Simulation summary

compound  space group  case  functional  remark  result
Si(OEt)4 adsorbed on Si(100)-(2×1), with one NH2 and one H on each dimer, and every NH2 on the same side of the row  -  undissociated, 0.85 molecules/nm²  r2SCAN+rVV10  not checked against measurements  E_ads (negative for stable adsorption) -0.75 eV
wurtzite GaN co-doped with Mg (12.5% of cation sites) and Hf (12.5% of cation sites)  -  zero pressure, one Ga36Mg6Hf6N48 SQS, single-domain state  HSE06  not checked against measurements  elastic stiffness coefficient c11 (Voigt notation) 308 GPa; elastic stiffness coefficient c12 (Voigt notation) 132 GPa; elastic stiffness coefficient c13 (Voigt notation) 109 GPa; elastic stiffness coefficient c33 (Voigt notation) 273 GPa; elastic stiffness coefficient c44 (Voigt notation) 86 GPa
wurtzite AlN  P63mc  interstitial N, charge -1, atom: Al with 5 N at 1.86 to 2.00 Å, 2.0 Å from the defect  r2SCAN ΔSCF  such values missed their lab check, which had only other elements  Al 2p BE shift vs. pristine crystal -0.65 eV; Al 2p BE shift due to initial-state effects, relative to the perfect lattice -0.63 eV; ΔEB(Al 2p) due to final-state effects (vs. the pristine host) -0.02 eV
hexagonal MoSi2  -  selenium incorporated on the silicon sublattice, using elemental reference phases for the atomic chemical potentials  r2SCAN with HSE06 band edges  an unsure finite-size correction; not checked against measurements  defect formation energy at mid-gap 3.29 eV; ground-state defect charge for EF − EV = Eg/2 1 e
TiSi2  Fddd  randomly placed Si atoms on Ti sites, 2.9 per 100 lattice sites, or 9% of the Ti sites  r2SCAN on PBEsol geometries  -  approximate relative contribution of titanium to the PDOS at EF 77 %; approximate relative contribution of silicon to the PDOS at EF 23 %
gas-phase dissociative ionization e⁻ + GaH2(NEtMe) → GaH(NEtMe)⁺ + H + 2 e⁻  -  -  B2GP-PLYP-D3(BJ)//ωB97X-D3(BJ)  not checked against measurements  thermochemical threshold at 0 K 9.66 eV
Ir adatom bearing a cyclic C(CHCH3)CHCHCHCH ligand on Ir(211)  -  -  rev-vdW-DF2  this method missed its lab check  reaction energy of formation from solid iridium, gaseous CH4 and gaseous H2 4.42 eV
Dy-substituted wurtzite GaN (25% cation-site substitution)  -  stress-free, one Ga36Dy12N48 SQS, most favourable unconstrained ferroelectric reversal path identified in a cell of 48 f.u.  HSE06 on r2SCAN+rVV10 geometries  not checked against measurements  activation barrier for ferroelectric switching 79.6 meV per formula unit